First-principles data

formula	space group	method	result
Zr2Rh4Ir2B	I4/mmm	r2SCAN	2p orbital population per B atom (occupied states) 2.5; centroid of the occupied B 2p PDOS (EF = 0) -5.27 eV
D019 Mn3Ga	P63/mmc	r2SCAN	3d orbital population per Mn atom (occupied states) 5.6; centroid of the occupied Mn 3d PDOS (EF = 0) -3.40 eV; 4s orbital population per Ga atom (occupied states) 1.4; centroid of the occupied Ga 4s PDOS (EF = 0) -7.21 eV; 4p orbital population per Ga atom (occupied states) 3.1; centroid of the occupied Ga 4p PDOS (EF = 0) -3.37 eV
Fe2CoRuSb8	P2/m	r2SCAN	5s orbital population per Sb atom (occupied states) 1.7; centroid of the occupied Sb 5s PDOS (EF = 0) -9.45 eV; 5p orbital population per Sb atom (occupied states) 3.3; centroid of the occupied Sb 5p PDOS (EF = 0) -3.31 eV
CrIrP	Pnma	r2SCAN	3d orbital population per Cr atom (occupied states) 5.0; centroid of the occupied Cr 3d PDOS (EF = 0) -2.46 eV; 5d orbital population per Ir atom (occupied states) 7.9; centroid of the occupied Ir 5d PDOS (EF = 0) -4.36 eV; 3p orbital population per P atom (occupied states) 3.6; centroid of the occupied P 3p PDOS (EF = 0) -6.31 eV
C6H8KNO4	C2/c	r2SCAN+rVV10	3p orbital population per K atom (occupied states) 6.0; barycentre of the filled part of the K 3p band referenced to the valence band edge Ev -11.67 eV; 2p orbital population per C atom (occupied states) 2.8; barycentre of the filled part of the C 2p band referenced to the valence band edge Ev -4.83 eV; 2p orbital population per O atom (occupied states) 4.5; barycentre of the filled part of the O 2p band referenced to the valence band edge Ev -3.46 eV
Hf6MnSn2	P-62m	r2SCAN	5p orbital population per Sn atom (occupied states) 3.1; centroid of the occupied Sn 5p PDOS (EF = 0) -2.85 eV
C8H9CuF8N4Sb	P4/nmm	r2SCAN+rVV10	2p orbital population per C atom (occupied states) 2.4; barycentre of the filled part of the C 2p band referenced to the valence band edge Ev -5.51 eV; 2p orbital population per N atom (occupied states) 3.2; barycentre of the filled part of the N 2p band referenced to the valence band edge Ev -5.25 eV; 1s orbital population per H atom (occupied states) 0.6; barycentre of the filled part of the H 1s band referenced to the valence band edge Ev -6.47 eV
La2CuPN	P21/m	r2SCAN	5d orbital population per La atom (occupied states) 1.9; centroid of the occupied La 5d PDOS (EF = 0) -2.66 eV; 4f orbital population per La atom (occupied states) 0.2; centroid of the occupied La 4f PDOS (EF = 0) -2.49 eV; 3d orbital population per Cu atom (occupied states) 9.6; centroid of the occupied Cu 3d PDOS (EF = 0) -3.72 eV
C2H12Cl4N4O2OsS2	P-4	r2SCAN+rVV10	3p orbital population per Cl atom (occupied states) 5.5; barycentre of the filled part of the Cl 3p band referenced to the valence band edge Ev -2.53 eV
Pd5RhSe12	C2/m	r2SCAN+rVV10	4d orbital population per Pd atom (occupied states) 8.7; centroid of the occupied Pd 4d PDOS (EF = 0) -4.04 eV; 4d orbital population per Rh atom (occupied states) 7.9; centroid of the occupied Rh 4d PDOS (EF = 0) -2.60 eV; 4p orbital population per Se atom (occupied states) 4.3; centroid of the occupied Se 4p PDOS (EF = 0) -3.32 eV
Na2Cr(CO3)(SO4)	P21/m	r2SCAN+U	2p orbital population per O atom (occupied states) 4.8; barycentre of the filled part of the O 2p band referenced to the valence band edge Ev -5.51 eV
MnPd3In	C2/c	r2SCAN	3d orbital population per Mn atom (occupied states) 5.4; centroid of the occupied Mn 3d PDOS (EF = 0) -3.42 eV; 4d orbital population per Pd atom (occupied states) 9.4; centroid of the occupied Pd 4d PDOS (EF = 0) -2.99 eV; 5s orbital population per In atom (occupied states) 1.2; centroid of the occupied In 5s PDOS (EF = 0) -6.44 eV
C6H11Cd2Cl5N2O3	P-1	r2SCAN+rVV10	2p orbital population per C atom (occupied states) 2.6; barycentre of the filled part of the C 2p band referenced to the valence band edge Ev -5.17 eV; 2p orbital population per O atom (occupied states) 4.8; barycentre of the filled part of the O 2p band referenced to the valence band edge Ev -3.91 eV; 3p orbital population per Cl atom (occupied states) 5.7; barycentre of the filled part of the Cl 3p band referenced to the valence band edge Ev -1.14 eV
Pt3Au	R-3m	r2SCAN	5d orbital population per Pt atom (occupied states) 9.0; centroid of the occupied Pt 5d PDOS (EF = 0) -3.17 eV; 5d orbital population per Au atom (occupied states) 9.7; centroid of the occupied Au 5d PDOS (EF = 0) -4.32 eV
Ir6Sn5B2	P-62m	r2SCAN	5d orbital population per Ir atom (occupied states) 8.0; centroid of the occupied Ir 5d PDOS (EF = 0) -3.54 eV; 5s orbital population per Sn atom (occupied states) 1.4; centroid of the occupied Sn 5s PDOS (EF = 0) -8.24 eV; 5p orbital population per Sn atom (occupied states) 2.5; centroid of the occupied Sn 5p PDOS (EF = 0) -4.46 eV
Sr2Ag3In4Sn	P-4m2	r2SCAN	4d orbital population per Ag atom (occupied states) 9.8; centroid of the occupied Ag 4d PDOS (EF = 0) -5.07 eV; 5s orbital population per In atom (occupied states) 1.4; centroid of the occupied In 5s PDOS (EF = 0) -5.49 eV; 5p orbital population per In atom (occupied states) 2.5; centroid of the occupied In 5p PDOS (EF = 0) -2.42 eV
NiAu4Zn2	I4/mmm	r2SCAN	3d orbital population per Ni atom (occupied states) 9.0; centroid of the occupied Ni 3d PDOS (EF = 0) -1.30 eV; 5d orbital population per Au atom (occupied states) 9.7; centroid of the occupied Au 5d PDOS (EF = 0) -4.87 eV; 3d orbital population per Zn atom (occupied states) 10; centroid of the occupied Zn 3d PDOS (EF = 0) -7.62 eV
Ba2AgSe3	Cmcm	r2SCAN+rVV10	4d orbital population per Ag atom (occupied states) 9.8; centroid of the occupied Ag 4d PDOS (EF = 0) -3.90 eV; 5p orbital population per Ba atom (occupied states) 6.0; centroid of the occupied Ba 5p PDOS (EF = 0) -12.26 eV; 4p orbital population per Se atom (occupied states) 5.1; centroid of the occupied Se 4p PDOS (EF = 0) -1.46 eV
CuFeIrS4	Imma	r2SCAN	3d orbital population per Cu atom (occupied states) 9.6; centroid of the occupied Cu 3d PDOS (EF = 0) -2.48 eV; 3d orbital population per Fe atom (occupied states) 6.4; centroid of the occupied Fe 3d PDOS (EF = 0) -3.00 eV; 5d orbital population per Ir atom (occupied states) 7.5; centroid of the occupied Ir 5d PDOS (EF = 0) -3.09 eV
PtAgAu2Sn6	P21/c	r2SCAN	5s orbital population per Sn atom (occupied states) 1.6; centroid of the occupied Sn 5s PDOS (EF = 0) -7.07 eV; 5p orbital population per Sn atom (occupied states) 2.5; centroid of the occupied Sn 5p PDOS (EF = 0) -3.28 eV
C14H16N6O2	Cc	r2SCAN+rVV10	2p orbital population per N atom (occupied states) 3.3; barycentre of the filled part of the N 2p band referenced to the valence band edge Ev -4.58 eV
gadolinium iodide	C2/m	r2SCAN+rVV10	5d orbital population per Gd atom (occupied states) 1.8; 4f orbital population per Gd atom (occupied states) 7.1; barycentre of the filled part of the Gd 4f band referenced to the valence band edge Ev -4.53 eV; 5p orbital population per I atom (occupied states) 5.3; barycentre of the filled part of the I 5p band referenced to the valence band edge Ev -1.33 eV
LaPtZn	Pnma	r2SCAN	5d orbital population per La atom (occupied states) 2.4; centroid of the occupied La 5d PDOS (EF = 0) -2.66 eV; 4f orbital population per La atom (occupied states) 0.2; centroid of the occupied La 4f PDOS (EF = 0) -2.14 eV; 5d orbital population per Pt atom (occupied states) 9.1; centroid of the occupied Pt 5d PDOS (EF = 0) -3.40 eV
CrMn2C	P21/m	r2SCAN	3d orbital population per Cr atom (occupied states) 5.1; centroid of the occupied Cr 3d PDOS (EF = 0) -2.40 eV; 3d orbital population per Mn atom (occupied states) 5.6; centroid of the occupied Mn 3d PDOS (EF = 0) -2.93 eV; 2p orbital population per C atom (occupied states) 3.5; centroid of the occupied C 2p PDOS (EF = 0) -5.01 eV
La2YSbO7	Imma	r2SCAN	5s orbital population per Sb atom (occupied states) 0.7; barycentre of the filled part of the Sb 5s band referenced to the valence band edge Ev -7.65 eV; 5p orbital population per Sb atom (occupied states) 1.1; barycentre of the filled part of the Sb 5p band referenced to the valence band edge Ev -4.28 eV; 2p orbital population per O atom (occupied states) 4.9; barycentre of the filled part of the O 2p band referenced to the valence band edge Ev -1.85 eV
EuCu	Pm-3m	r2SCAN	5d orbital population per Eu atom (occupied states) 1.8; centroid of the occupied Eu 5d PDOS (EF = 0) -2.10 eV; 4f orbital population per Eu atom (occupied states) 6.8; centroid of the occupied Eu 4f PDOS (EF = 0) -0.47 eV; 3d orbital population per Cu atom (occupied states) 9.7; centroid of the occupied Cu 3d PDOS (EF = 0) -2.94 eV
Mg3Pd12Sn	P4/mmm	r2SCAN	4d orbital population per Pd atom (occupied states) 9.4; centroid of the occupied Pd 4d PDOS (EF = 0) -2.58 eV; 5s orbital population per Sn atom (occupied states) 1.4; centroid of the occupied Sn 5s PDOS (EF = 0) -7.49 eV; 5p orbital population per Sn atom (occupied states) 2.4; centroid of the occupied Sn 5p PDOS (EF = 0) -4.24 eV
LaCr4N4	I4/m	r2SCAN	5d orbital population per La atom (occupied states) 1.6; centroid of the occupied La 5d PDOS (EF = 0) -4.04 eV; 4f orbital population per La atom (occupied states) 0.3; centroid of the occupied La 4f PDOS (EF = 0) -2.83 eV; 3d orbital population per Cr atom (occupied states) 4.6; centroid of the occupied Cr 3d PDOS (EF = 0) -2.73 eV
LaSn2Te4	Cmcm	r2SCAN+rVV10	5s orbital population per Te atom (occupied states) 1.7; centroid of the occupied Te 5s PDOS (EF = 0) -11.04 eV; 5p orbital population per Te atom (occupied states) 4.4; centroid of the occupied Te 5p PDOS (EF = 0) -2.41 eV
RhIrB	Fdd2	r2SCAN	4d orbital population per Rh atom (occupied states) 8.2; centroid of the occupied Rh 4d PDOS (EF = 0) -2.71 eV; 5d orbital population per Ir atom (occupied states) 7.8; centroid of the occupied Ir 5d PDOS (EF = 0) -3.85 eV; 2p orbital population per B atom (occupied states) 2.5; centroid of the occupied B 2p PDOS (EF = 0) -5.09 eV
DyRhGe	Pnma	r2SCAN	4p orbital population per Ge atom (occupied states) 2.9; centroid of the occupied Ge 4p PDOS (EF = 0) -3.17 eV
TiP2S6	Fdd2	r2SCAN+rVV10	3d orbital population per Ti atom (occupied states) 2.6; barycentre of the filled part of the Ti 3d band referenced to the valence band edge Ev -2.48 eV; 3p orbital population per P atom (occupied states) 2.9; 3p orbital population per S atom (occupied states) 4.5; barycentre of the filled part of the S 3p band referenced to the valence band edge Ev -2.32 eV